{"formula": "amorphous Ta2O5 with 4.7 OH per nm²", "case": "reaction O-H* + Ru(PhEt)(Et-chd) → O-Ru(PhEt)(Et-chd·H)* (Ru(PhEt)(Et-chd) = (1-ethyl-1,4-cyclohexadiene)(ethylbenzene)ruthenium), 1.27 nm² cell", "xc": "HSE06-D3(BJ)//r2SCAN+rVV10", "remark": "not checked against measurements; a structure isn't fully relaxed; one patch of a glass that a learned potential made; the path runs on past a lower product; the slab has a lower form", "reaction energy (from the separated reactants to the adsorbed products) [eV]": -1.12}
{"formula": "bare (100) face of TiN", "case": "reaction [C6H6N]* + WF6 → F* + [C6H6N]WF5 at a full inhibitor layer of aniline (bound by aniline → C6H6N* + ½ H2; 4.5 per nm²), 1.78 nm² periodic slab model", "xc": "optB88-vdW//r2SCAN+rVV10", "remark": "not checked against measurements; in the adsorbed product the ligand only bridges to the surface; other bonds change too", "reaction energy (from the separated reactants to the adsorbed products) [eV]": -0.70}
{"formula": "the reaction MoH2Cp2* → MoH2(cyclo[CCHCHCHCH])(Cp)* + H* on Si-terminated tetragonal MoSi2(112)", "xc": "rev-vdW-DF2", "remark": "this method puts whole depositions too far uphill", "reaction energy (each species adsorbed separately) [eV]": -1.12}
{"formula": "reaction Rh(CH2CHCHCH2)(Cp)* → Rh(cyclo[CCHCHCHCH])(CH2CHCHCH2)* + H* on Rh(111)", "xc": "rev-vdW-DF2", "remark": "this method puts whole depositions too far uphill", "reaction energy (each species adsorbed separately) [eV]": -0.86}
{"formula": "elementary step CH3CH2CHC* → CH3CHCHC* + H* at the Al/Sc-terminated (111) surface of Al3Sc", "xc": "rev-vdW-DF2", "remark": "not checked against measurements", "reaction energy (each species adsorbed separately) [eV]": 0.20}
{"formula": "the reaction cyclo[C(CH2CH)CH(O)CHCHCHCH]* → cyclo[C(CHCH)CH(O)CHCHCHCH]* + H* on Ru(10-11)", "xc": "rev-vdW-DF2", "remark": "not checked against measurements", "reaction energy (each species adsorbed separately) [eV]": -0.60}
{"formula": "bare Mo(110)", "case": "reaction Mo(CO)6 → Mo(CO)5* + CO* (dissociative adsorption), 1.12 nm² cell", "xc": "rev-vdW-DF2//r2SCAN+rVV10", "remark": "not checked against measurements", "reaction energy (from the separated reactants to the product) [eV]": -5.09, "reaction energy (from the separated reactants to the product, at the best site found) [eV]": -5.68}
{"formula": "amorphous Si3N4 slab terminated by F (4.3 per nm²) and NH (4.3 per nm²)", "case": "reaction F* + aniline → NHPh* + HF, 1.16 nm² periodic slab model", "xc": "rev-vdW-DF2//r2SCAN+rVV10", "remark": "not checked against measurements; its edge-sharing tetrahedra may be unusually reactive; one patch of a glass that a learned potential made; the slab has a lower form", "reaction energy (from the separated reactants to the adsorbed products) [eV]": 0.51, "reaction energy (from the separated reactants to the separated products) [eV]": 0.72, "desorption energy of the gaseous product [eV]": 0.21}
{"formula": "a-Y2O3", "case": "reaction Y-O + HF → Y-F + H-O of one molecule with one Y-O bond, single reaction site chosen for low E_product, 2.18 Å bond, first shell of attacked Y: 6 O, of leaving O: 3 Y, θ at O = 98° and 110° relative to the bond", "xc": "rev-vdW-DF2 on r2SCAN+rVV10 geometries", "remark": "the same calculation in r2SCAN+rVV10 missed its lab check on reaction energies; a learned potential made the glass; other bonds change too; the search is unsure in glasses with a metal; the molecule falls apart with no barrier; the attacked bond doesn't fully break", "reaction energy (from the free gas and the empty glass, negative if favourable) [eV]": -2.23}
{"formula": "reaction Al(acac)* → Al* + acac* on Al-terminated θ-CuAl2(001)", "case": "acac: acetylacetonate", "xc": "optB88-vdW//rev-vdW-DF2", "remark": "this method puts whole depositions too far uphill; the surface itself rearranges", "reaction energy (each species adsorbed separately) [eV]": -0.34}
{"formula": "dissociation of adsorbed CH3N(CH2)CH2CN(CH3)CH3 into adsorbed CH3N(CH)CH2CN(CH3)CH3 and H on Ni(111)", "xc": "RPBE//rev-vdW-DF2", "remark": "not checked against measurements", "reaction energy (each species adsorbed separately) [eV]": 0.15}
{"formula": "amorphous SiOₓ with x = 1.5 (modelled as Si44O66)", "case": "reaction Si-Si + NH3 → Si-NH2 + H-Si of one molecule with one Si-Si bond, at one 2.33 Å bond picked as typical, with the attacked Si bonded to 3 O and 1 Si, and the leaving Si to 1 O and 3 Si at angles of 104°, 108° and 114° to the bond", "xc": "PBE0-D3(BJ) on r2SCAN+rVV10 geometries", "remark": "the same calculation in r2SCAN+rVV10 missed its lab check on reaction energies; the glass is a bond-switching model", "reaction energy (from the free gas and the empty glass, negative if favourable) [eV]": 0.24}